First-principles data

r2SCAN+rVV10 gives the neutral point defect Vac_Te in LiIn2Al2As3Te2 (I-4m2) (Te-rich) a formation energy of 3.23 eV.
r²SCAN gives the neutral point defect Vac_O in Tl3Sc5O12 (R3) (O-rich) a formation energy of 2.24 eV.
r²SCAN gives a neutral O vacancy in MgZn4Al6TiO16 (R-3m) (O-rich) a formation energy of 5.89 eV.
r2SCAN+U predicts that the neutral point defect Vac_O in LiCaMg4Cr4Si5O20(AsO4) (C2) (O-rich) has a formation energy of 2.82 eV.
r²SCAN predicts that the neutral point defect Vac_O in Ag21Cu3Si7BO32 (R3) (O-rich) has a formation energy of 0.12 eV.
r2SCAN+rVV10 predicts that the neutral point defect Vac_Hg in MgHgTe2 (I-42d) (Hg-rich) has a formation energy of 2.22 eV.
r²SCAN predicts that the neutral point defect Vac_Cd in BaCd4Al12Se9S12 (Fmm2) (Cd-rich) has a formation energy of 0.01 eV.
r²SCAN predicts that the neutral point defect Vac_N in CoW3N6 (Cm) (N-rich) has a formation energy of 0.18 eV.
r²SCAN gives a neutral C vacancy in β-Nb2C (P-31m) (C-rich) a formation energy of 2.71 eV.
r2SCAN+U predicts that the neutral point defect Va_O in LiVO3 (Pca21) (O-rich) has a formation energy of 2.78 eV.
r2SCAN+U predicts that the neutral point defect Vac_O in MgW4O12 (P1) (O-rich) has a formation energy of 4.36 eV.
r2SCAN+U predicts that the neutral point defect Vac_O in schafarzikite-type MnSb2O4 (O-rich) has a formation energy of 3.95 eV.
r2SCAN+rVV10 gives the neutral point defect Vac_Cd in Hg9Cd9Zn2Te4S16 (P2) (Cd-rich) a formation energy of 3.27 eV.
r²SCAN predicts that a neutral N vacancy in Zr2NiN (Cmcm) (N-rich) has a formation energy of 3.72 eV.
r2SCAN+rVV10 predicts that a neutral Te vacancy in Sr7Cd4As4Te5 (R-3m) (Te-rich) has a formation energy of 4.01 eV.
r²SCAN gives a neutral Mg vacancy in Li2MgAl2S5 (P21) (Mg-rich) a formation energy of 6.36 eV.